- CuAu2Co (space group C2/m), +2% (100) biaxial strain: EAM (force field) energy relative to the unstrained cell 8.028 meV/atom, mean in-plane stress, positive in tension 4.257 GPa
- FeCuSe2 (space group P3m1), +1.5% (0001) biaxial strain: DFT-PBE lattice constant a 3.964 Å, lattice constant c 6.449 Å, density 5.247 g/cm³, mean distance to the nearest neighbour 2.388 Å, shortest distance from Se to its first shell of neighbours 2.346 Å, longest distance from Se to its first shell of neighbours 2.453 Å; vs lab value: unstrained FeCuSe2 (eskebornite, Pm-3m): density = 5.35 g/cm³ (directly measured)
- Cu2Ni (space group Fm-3m): PET-MAD-S 1.6 (machine-learned potential) volume 13 Å³ per atom
- Ni2GdB2 (space group C2/c): PBE+U lattice constant a 8.443 Å, lattice constant b 5.375 Å, lattice constant c 6.835 Å, β of the conventional cell 127.0 °
- SrAl2ZrO6 (space group P4/mmm): SevenNet-l3i5 (machine-learned potential) elastic constant C44 122.6 GPa, Poisson's ratio (Hill average) 0.251, longitudinal speed of sound in a polycrystal 7.996 km/s, transverse speed of sound in a polycrystal 4.612 km/s, elastic Debye temperature 700.3 K
- SrLaGaO4 (space group I4mm), -0.75% biaxial strain in the (110) plane: vdW-DF-cx (remark: doubtful) hole mass (harmonic mean over directions) 2.232 m_e
- Co2RuSi6 (space group P-3m1): MACE-MPA-0 (machine-learned potential) (remark: without LO-TO splitting) highest zone-center phonon 355 cm⁻¹
- HfZr3O8 (space group Pmmm): DFT-r2SCAN density 6.291 g/cm³, mean distance to the nearest neighbour 2.094 Å, lattice constant a 3.246 Å, lattice constant b 6.864 Å, lattice constant c 6.873 Å, mean distance from the Zr site to its 6 nearest neighbours 2.104 Å
- AgZr (space group R-3m): DFT-PBEsol formation energy 0.1 eV per atom
- SnGe2Si3N8 (space group Pm), +2.4% (010) biaxial strain: DFT-PBE volume 13 Å³ per atom
- AlCa2Sb (space group Amm2): DFT (LDA) density of states within about 0.2 eV of the Fermi level 0.698 states/eV per atom, mean Fermi velocity 3.274 10⁵ m/s, shear modulus (Hill average) 27.76 GPa, Young's modulus (Hill average) 69.00 GPa, Poisson's ratio (Hill average) 0.243, longitudinal speed of sound in a polycrystal 4.800 km/s
- MgGe2TiTe5 (space group P3m1), +0.75% [1-100]/[0001] shear strain: LAK magnetic moment 0.0 μB per atom
- Re3WO12 (space group Pmm2): rVV10 density 7.707 g/cm³, mean distance to the nearest neighbour 1.821 Å, lattice constant a 3.777 Å, lattice constant b 3.797 Å, lattice constant c 14.04 Å, mean distance from the Re site to its 5 nearest neighbours 1.889 Å
- Fe7Ca2P4 (space group Pmn21): DFT-PBE lattice constant a 3.721 Å, lattice constant b 9.373 Å, lattice constant c 10.39 Å
- In3La (space group Pm-3m): DFT-PBE (remark: doubtful) mean Fermi velocity 5.916 10⁵ m/s
- Hf3TiO8 (space group I-42m): B3LYP calculated band gap 5.2 eV
- Mg3S2Se (space group P-3m1): GW (G₀W₀@PBE) calculated band gap 3.3 eV
- AgK5Se3 (space group P-62m): DFT-PBEsol volume 36 Å³ per atom
- Al2PAs (space group R3m), [11-20] axis strained uniaxially by -1.5%: DFT-PBE (remark: without LO-TO splitting) highest zone-center phonon 410 cm⁻¹
- Ag3NaI4 (space group P-43m): GFN1-xTB (tight binding) (remark: without LO-TO splitting) highest zone-center phonon 199 cm⁻¹
- RbCsCl2 (space group P-3m1), +1% (0001) biaxial strain: vdW-DF-cx energy relative to the unstrained cell 0.615 meV/atom, mean in-plane stress, positive in tension 0.261 GPa
- GaTi6Sb (space group P-6m2), pressurized to 5 GPa: LDA (VWN) density of states within about 0.2 eV of the Fermi level 1.000 states/eV per atom
- Al3Cu2Ag (space group Fmm2), +1.6% (001) biaxial strain: DFT-r2SCAN volume 15 Å³ per atom
- Hf2GeO6 (space group Immm): DFT-r2SCAN calculated band gap 1.2 eV